First-principles data

With LAK, we obtain for ordered Ge0.25Si0.75O2 (P-4m2) (remark: doubtful: it includes the strain energy of another functional's geometry) a formation energy of -2.7 eV atom⁻¹.